Compound, Space group, Case, Method, Remark, Result, measured
CrWB8, C2/m, "C incorporated on the B sublattice (C_B) (site 2 of 4), 4.17% C substitution", LDA, -, electronic density of states near the Fermi level (within about 0.4 eV) 0.140 states/eV per atom, -
Nb2Hf2C2PN, I4/mmm, -, GGA-PBE, -, electronic density of states near the Fermi level (within about 0.4 eV) 0.398 states/eV per atom, -
NbZr2N3, P-3m1, "B incorporated on the N sublattice (B_N) (next to 6 Zr), 1 of 12 replaced", GGA-PBEsol, -, electronic density of states near the Fermi level (within about 0.4 eV) 0.344 states/eV per atom, -
ZrTiN2, P4/mmm, "Pb substituting for Ti, 1 in 8", GGA-PBEsol, -, electronic density of states near the Fermi level (within about 0.4 eV) 0.367 states/eV per atom, -
In4CuLi, I422, "(100) slab, 6.7-Å-thick slab", MACE-MPA-0 (machine-learned potential), -, E_surf 0.48 J/m², -
MoWS2Se2, Cm, "ultrathin sheet, 1 monolayer", LDA, doubtful: it includes the strain energy of another functional's geometry, ΔHf -0.82 eV atom⁻¹, -
TiZrHf2O8, Pm, "neutral O vacancy (V_O) (next to 3 Hf and 1 Zr), 24-atom simulation cell", GGA-PBE, -, calculated widest gap in the density of states around EF 2.197 eV; calculated electronic gap between occupied and empty levels 0.479 eV, -
In, I-43d, "(001) slab, 5.6-Å-thick slab", LDA, doubtful: it includes the strain energy of another functional's geometry, E_surf 0.58 J/m², In (I4/mmm): mean surface energy 0.63 J/m² (generally measured just below the melting point)
BiIn, F-43m, "(110) slab, 19.4-Å-thick slab", PW91, doubtful, electronic density of states near the Fermi level (within about 0.2 eV) 0.053 states/eV per atom, -
PbAu2BaO4, C2/m, -, GGA-PBE, -, average volume per atom 20.2 A^3/atom, -
Zn5CdSe3Te3, P31m, -, PET-MAD-S 1.6 (machine-learned potential), -, ΔHf -0.70 eV atom⁻¹, -
Zr2TiS3Se3, R3, "sheet, 2 layers", PET-OMAD-S+D3(BJ) (machine-learned potential), -, cleavage energy 0.81 J/m², -
ZnHgCdTe3, P3m1, "Ga incorporated on the Cd sublattice (Ga_Cd), 1 of 4 replaced", r²SCAN, -, cell parameter a 4.523 Å; c lattice constant 11.18 Å; average distance from the dopant site to its 4 nearest neighbors 2.744 Å; change in average atomic volume -0.163 %, -
Sc2AlN3, P-3m1, "(10-10) surface, 13.4 Å film", GGA-PBE, -, electron affinity χ 3.03 eV, -
ZrN, P6_3/mmc, "neutral N vacancy (V_N), 36-atom simulation cell", r²SCAN, -, electronic density of states near the Fermi level (within about 0.4 eV) 0.281 states/eV per atom, -
Ga3SbAs2, P3m1, "(11-20) slab, 10.4-Å-thick slab", LDA, -, ionization potential 4.98 eV, -
CdCl2, R-3m, -, PBEsol+D3(BJ), doubtful: it includes the strain energy of another functional's geometry, ΔHf -1.18 eV atom⁻¹, "formation enthalpy -93.6 kcal/mol (CdCl2 type, 298 K)"
TaS2, -, ultrathin sheet, LDA, -, electronic density of states near the Fermi level (within about 0.4 eV) 0.431 states/eV per atom, -
L10 HgPd, -, "In incorporated on the Hg sublattice (In_Hg), 1 of 16 replaced", vdW-DF-cx, -, electronic density of states near the Fermi level (within about 0.4 eV) 0.315 states/eV per atom, -
VSe, -, "(11-20)-cut slab, roughly 7 angstroms thick", HSE06, not the ground state, magnetic moment 1.25 μ_B/atom, -
CuAl2, P-3m1, "(10-10) slab, 7.4-Å-thick slab", r²SCAN, doubtful: it includes the strain energy of another functional's geometry, E_surf 1.11 J/m², -
SnGe, P63/mmc, -, GGA-PBE, -, average volume per atom 25.1 A^3/atom, -
ZnMgO2, Cm, "(010) slab, 8.2-Å-thick slab", GGA-PBEsol, -, ionization potential 5.72 eV, -
MoWTa2, Immm, "(010) slab, 4.6-Å-thick slab", GGA-PBEsol, -, ⟨dNN⟩ 2.650 Å; distance between the top and bottom atomic planes of the slab 2.292 Å; minimum interatomic distance 2.543 Å, -